Task: estimate the PBEsol on HSE06 geometries result for the W_Hf-Ba_Hf associate in monoclinic HfO2 (space group No. 14) (charge -1, spin 1/2, about C1 symmetry, nucleus: O with 1 W at 2.11 Å and 3 Hf at 2.17 to 2.36 Å, 2.11 Å from the atom with the most spin).
Answer: a_iso(¹⁷O) 0.82 MHz, axial component of the ¹⁷O hyperfine tensor, (A∥ − A_iso)/2 -6.94 MHz, ¹⁷O CQ -1.51 MHz and net unpaired spin inside the atomic Voronoi polyhedron 0.062 electrons

Task: estimate the r²SCAN on HSE06 geometries result for the Mg_Al-Mg_Al associate in θ-Al2O3 (charge +1, spin 3/2, on the Al site with 4 O at a mean 1.77 Å and the Al site with 6 O at a mean 1.93 Å, about C1 symmetry, nucleus: O with 2 Al at 1.82 to 1.92 Å and 1 Mg at 1.93 Å, 3.1 Å from the atom with the most spin) (remark: in a test radical the isotropic part was over 25% off the all-electron value).
Answer: a_iso(¹⁷O) -26.3 MHz and axial component of the ¹⁷O hyperfine tensor, (A∥ − A_iso)/2 -29.9 MHz